Simulation summary

Q: What does DFT-r2SCAN give for KAgO2 [Pmmm]?
A: The nearest-neighbour Ag–O distance is 2.01 Å and the nearest-neighbour K–O distance is 2.82 Å.

Task: estimate the DFT-r2SCAN result for Ag3F12Sr [R-3c].
Answer: number of 4d electrons per silver atom in filled states 8.8, occupied Ag 4d band centre relative to E_F -3.14 eV, number of 2p electrons per fluorine atom in filled states 5.5 and occupied F 2p band centre relative to E_F -1.98 eV

Task: estimate the r2SCAN+rVV10 result for Ag2AlMnSe4 [I-4].
Answer: nearest-neighbour Al–Se distance 2.39 Å, nearest-neighbour Mn–Se distance 2.47 Å and nearest-neighbour Ag–Se distance 2.61 Å

Q: What does DFT-r2SCAN give for Cu5RhZr6 [Cmmm]?
A: The B_0 is 131 GPa.